At the PBEsol level, a neutral oxygen interstitial (Oᵢ) in O5 Ti2 V1 [C2/c] (32 atoms per supercell, pure elements as reference) (remark: doubtful: it relaxed to a cell whose proportions differ from the given one's by over 8%) shows an E_form of -1.03 eV.
At the r2SCAN level, Au1 La2 Pt2 [P4/mbm] shows an E_f of -1.14 eV/atom.